First-principles data

Ti$_{2}$Ta$_{5}$ (space group I4/mmm), (100) face, film 4.9 angstroms in thickness
functional: DFT (r2SCAN)
electron work function: 3.59 eV

HfRhGe (space group P-62m), (10-10) face, film 17.0 angstroms in thickness
functional: hybrid DFT (HSE06)
electron work function: 3.92 eV

HfAsP (space group P4/nmm), (100) surface, 7.2 Å film
functional: hybrid DFT (HSE06)
electron work function: 4.54 eV

Ag$_{9}$Cu (space group P4/m), (110) face, film 18.0 angstroms in thickness
functional: r²SCAN+D3(BJ)-ATM+SOC
electron work function: 4.02 eV

Ca3Mg3In2Ga, (10-10) film, about 14 Å thick (on the ordered crystal's own axes), with Li for the outermost Ca
functional: DFT (PBEsol)
electron work function: 3.58 eV

Nb$_{2}$B$_{3}$ (space group Cmcm), (001) face, film 7.8 angstroms in thickness
functional: DFT (PBEsol)
electron work function: 4.20 eV

SrLaIr$_{2}$Ga$_{2}$ (space group P-3m1), (11-20) face, film 4.3 angstroms in thickness
functional: r²SCAN+rVV10+SOC
electron work function: 3.05 eV

FeCoHfSi2 (space group I-4m2), (100) surface, 5.6 Å film
functional: DFT (r2SCAN)
electron work function: 4.69 eV

BaSrPtSi, (11-20) film, about 11 Å thick (on the ordered crystal's own axes)
functional: HISS+SOC
electron work function: 2.65 eV

SnTeS4, neutral Sn vacancy in a sheet, 36-atom cell
functional: DFT (PBEsol)
electron work function: 6.15 eV

Ti$_{3}$MoC$_{4}$ (space group R-3m), (11-20) face, film 4.6 angstroms in thickness
functional: DFT (PBEsol)
electron work function: 4.13 eV

Ni$_{6}$In$_{2}$N (space group Fm-3m), (111) face, film 17.3 angstroms in thickness
functional: DFT-LDA
electron work function: 4.89 eV

Zr$_{2}$S (space group P-3m1), (11-20) face, film 3.5 angstroms in thickness
functional: r²SCAN+SOC
electron work function: 3.67 eV

TiMoC, (110)-oriented film, about 8 Å thick, with vanadium in place of the outermost titanium
functional: DFT (PBEsol)
electron work function: 3.94 eV

RuBiAs (space group P2$_{1}$/c), (001) face, film 9.0 angstroms in thickness
functional: DFT (PBEsol)
electron work function: 4.55 eV

Au$_{8}$Ag (space group I4/mmm), (110) face, film 6.1 angstroms in thickness
functional: r²SCAN+SOC
electron work function: 5.09 eV

B$_{3}$N$_{2}$As (space group I-4m2), (100) face, film 8.5 angstroms in thickness
functional: DFT (r2SCAN)
remark: doubtful
electron work function: 3.90 eV

Rh$_{7}$Al$_{3}$ (space group C2/m), (100) face, film 12.8 angstroms in thickness
functional: r²SCAN-L
electron work function: 4.66 eV

Ir3Cu2 (space group R-3m), (10-11) surface, 4.6 Å film
functional: BEEF-vdW
remark: doubtful: the cells may differ in a second way, such as a distortion that only some of them made, so their differences needn't come from the stated change
electron work function: 5.27 eV

HfRhPtIn, (100) film, about 8 Å thick, with Pb for the outermost In
functional: mBEEF
electron work function: 4.37 eV

SnTiNb$_{2}$S$_{8}$ (space group C2), atomically thin sheet, 2-layer stack
functional: r²SCAN+SOC
electron work function: 5.62 eV

Co$_{5}$Ni (space group P-62m), (10-10) face, film 7.4 angstroms in thickness
functional: hybrid DFT (HSE06)
remark: doubtful: the run may have ended in a false, metastable or unconverged electronic or spin state
electron work function: 4.38 eV

Mg$_{5}$In (space group Amm2), (100) face, film 4.8 angstroms in thickness
functional: TM
electron work function: 3.75 eV

Ru$_{2}$Si (space group C2/m), (100) face, film 14.6 angstroms in thickness
functional: DFT (r2SCAN)
electron work function: 4.08 eV